DFT results

| formula | symmetry | functional | result |
|---|---|---|---|
| cubic perovskite AgNiF3 | Pm-3m, No. 221 | r2SCAN+U | density-of-states mass of conduction electrons 0.47 m₀; N_c at 300 K 8e+18 cm⁻³; energy separation to the next conduction band of the same spin 2.96 eV; hole effective mass 5.1 m₀; hole DOS effective mass 14 m₀; N_v at 300 K 1.3e+21 cm⁻³ |
| 1T-Gd2CCl2 | - | r2SCAN+rVV10 | density-of-states mass of conduction electrons 1.3 m₀; N_c at 300 K 3.5e+19 cm⁻³; energy separation to the next conduction band of the same spin 0.00 eV; hole effective mass 1.8 m₀; hole DOS effective mass 6.8 m₀; N_v at 300 K 4.4e+20 cm⁻³ |
| Fe2Pt2O7 | Fd-3m, No. 227 | r2SCAN+U | density-of-states mass of conduction electrons 1.8 m₀; N_c at 300 K 5.8e+19 cm⁻³; energy separation to the next conduction band of the same spin 0.15 eV; hole effective mass 2.8 m₀; hole DOS effective mass 3.8 m₀; N_v at 300 K 1.8e+20 cm⁻³ |
| PbO | P212121, No. 19 | r²SCAN | density-of-states mass of conduction electrons 1.6 m₀; N_c at 300 K 5.1e+19 cm⁻³; energy difference between the first and second conduction bands 0.00 eV; hole effective mass 1.5 m₀; hole DOS effective mass 2.4 m₀; N_v at 300 K 9.1e+19 cm⁻³ |
| Tl2SrSnCl6 | R3, No. 146 | r2SCAN+rVV10 | density-of-states mass of conduction electrons 1.8 m₀; N_c at 300 K 6.2e+19 cm⁻³; energy difference between the first and second conduction bands 0.54 eV; hole effective mass 2.6 m₀; hole DOS effective mass 2.4 m₀; N_v at 300 K 9.1e+19 cm⁻³ |
| MgNbIrZn | F-43m, No. 216 | r²SCAN | density-of-states mass of conduction electrons 1.0 m₀; N_c at 300 K 2.5e+19 cm⁻³; energy difference between the first and second conduction bands 0.17 eV; hole effective mass 0.76 m₀; hole DOS effective mass 3.1 m₀; N_v at 300 K 1.4e+20 cm⁻³ |
| CsTlSe | P4/nmm, No. 129 | r2SCAN+rVV10 | density-of-states mass of conduction electrons 0.85 m₀; N_c at 300 K 2e+19 cm⁻³; energy difference between the first and second conduction bands 0.00 eV; hole effective mass 1.5 m₀; hole DOS effective mass 3.4 m₀; N_v at 300 K 1.6e+20 cm⁻³ |
| Cr2F5 | C2/c, No. 15 | r2SCAN+U | density-of-states mass of conduction electrons 5.7 m₀; N_c at 300 K 3.4e+20 cm⁻³; energy separation to the next conduction band of the same spin 0.57 eV; hole effective mass 10 m₀; hole DOS effective mass 13 m₀; N_v at 300 K 1.1e+21 cm⁻³ |
| Cs5RbZnFeO5 | Cm, No. 8 | r2SCAN+U | density-of-states mass of conduction electrons 0.28 m₀; N_c at 300 K 3.6e+18 cm⁻³; energy separation to the next conduction band of the same spin 1.33 eV; absolute energy difference between the majority- and minority-spin conduction band edges 0.27 eV; hole effective mass 35 m₀; hole DOS effective mass 12 m₀ |
| CsBa2US5 | Immm, No. 71 | r2SCAN+rVV10 | density-of-states mass of conduction electrons 5.4 m₀; N_c at 300 K 3.2e+20 cm⁻³; energy separation to the next conduction band of the same spin 0.01 eV; hole DOS effective mass 21 m₀; N_v at 300 K 2.5e+21 cm⁻³; separation of the two highest valence bands in the VBM spin channel 0.20 eV |
| RbAg2F5 | C2/c | r²SCAN | density-of-states mass of conduction electrons 4.9 m₀; N_c at 300 K 2.8e+20 cm⁻³; energy separation to the next conduction band of the same spin 0.20 eV; hole effective mass 5.6 m₀; hole DOS effective mass 8.1 m₀; N_v at 300 K 5.8e+20 cm⁻³ |
| PbVTeO6 | P-31c, No. 163 | r²SCAN | density-of-states mass of conduction electrons 5.6 m₀; N_c at 300 K 3.4e+20 cm⁻³; energy separation to the next conduction band of the same spin 0.00 eV; hole effective mass 8.0 m₀; hole DOS effective mass 13 m₀; N_v at 300 K 1.2e+21 cm⁻³ |
| C26H20N2O4S4 | P-1 | r2SCAN+rVV10 | density-of-states mass of conduction electrons 2.9 m₀; N_c at 300 K 1.2e+20 cm⁻³; energy difference between the first and second conduction bands 0.26 eV; hole effective mass 7.7 m₀; hole DOS effective mass 4.4 m₀; N_v at 300 K 2.3e+20 cm⁻³ |
| NaLi2(NH)(NH2) | Pm, No. 6 | r²SCAN | density-of-states mass of conduction electrons 0.48 m₀; N_c at 300 K 8.4e+18 cm⁻³; energy difference between the first and second conduction bands 2.78 eV; hole effective mass 2.1 m₀; hole DOS effective mass 5.3 m₀; N_v at 300 K 3e+20 cm⁻³ |
| Rb3Mg2CdF9 | P-3m1, No. 164 | r²SCAN | density-of-states mass of conduction electrons 0.62 m₀; N_c at 300 K 1.2e+19 cm⁻³; energy difference between the first and second conduction bands 3.17 eV; hole effective mass 7.3 m₀; hole DOS effective mass 15 m₀; N_v at 300 K 1.5e+21 cm⁻³ |
| Tl3Ce2BiS6 | C2/m, No. 12 | r2SCAN+rVV10 | density-of-states mass of conduction electrons 0.41 m₀; N_c at 300 K 6.6e+18 cm⁻³; energy separation to the next conduction band of the same spin 0.49 eV; hole DOS effective mass 35 m₀; N_v at 300 K 5.1e+21 cm⁻³; separation of the two highest valence bands in the VBM spin channel 1.09 eV |
| BiInV2O8 | P-3m1, No. 164 | r²SCAN | density-of-states mass of conduction electrons 6.8 m₀; N_c at 300 K 4.5e+20 cm⁻³; energy difference between the first and second conduction bands 0.00 eV; hole effective mass 2.4 m₀; hole DOS effective mass 4.9 m₀; N_v at 300 K 2.7e+20 cm⁻³ |
| TbAsO4 | I41/amd | r²SCAN | density-of-states mass of conduction electrons 0.46 m₀; N_c at 300 K 7.9e+18 cm⁻³; energy difference between the first and second conduction bands 1.90 eV; hole effective mass 3.1 m₀; hole DOS effective mass 6.0 m₀; N_v at 300 K 3.6e+20 cm⁻³ |
| C13H13ClCuN2O2 | P-1 | r2SCAN+rVV10 | density-of-states mass of conduction electrons 14 m₀; N_c at 300 K 1.3e+21 cm⁻³; energy separation to the next conduction band of the same spin 0.18 eV; hole effective mass 42 m₀; hole DOS effective mass 15 m₀; N_v at 300 K 1.5e+21 cm⁻³ |
| TlThTe2Br | P21/m, No. 11 | r2SCAN+rVV10 | density-of-states mass of conduction electrons 2.1 m₀; N_c at 300 K 7.4e+19 cm⁻³; energy difference between the first and second conduction bands 0.27 eV; hole effective mass 0.96 m₀; hole DOS effective mass 2.0 m₀; N_v at 300 K 6.8e+19 cm⁻³ |
| GeSb2Te4 | R3m, No. 160 | r2SCAN+rVV10 | density-of-states mass of conduction electrons 2.3 m₀; N_c at 300 K 8.9e+19 cm⁻³; energy difference between the first and second conduction bands 0.00 eV; hole effective mass 0.24 m₀; hole DOS effective mass 0.52 m₀; N_v at 300 K 9.5e+18 cm⁻³ |
| PrSmBr5 | P21/m, No. 11 | r2SCAN+rVV10 | density-of-states mass of conduction electrons 2.3 m₀; N_c at 300 K 8.6e+19 cm⁻³; energy separation to the next conduction band of the same spin 0.02 eV; hole effective mass 8.6 m₀; hole DOS effective mass 8.5 m₀; N_v at 300 K 6.2e+20 cm⁻³ |
| LiNd2OsO6 | P21/c | r²SCAN | density-of-states mass of conduction electrons 3.7 m₀; N_c at 300 K 1.8e+20 cm⁻³; energy separation to the next conduction band of the same spin 0.09 eV; hole effective mass 3.0 m₀; hole DOS effective mass 3.3 m₀; N_v at 300 K 1.5e+20 cm⁻³ |
| pyrochlore La2Ti2O7 | Fd-3m | r²SCAN | density-of-states mass of conduction electrons 1.8 m₀; N_c at 300 K 6e+19 cm⁻³; energy difference between the first and second conduction bands 0.00 eV; hole effective mass 1.2 m₀; hole DOS effective mass 2.5 m₀; N_v at 300 K 9.9e+19 cm⁻³ |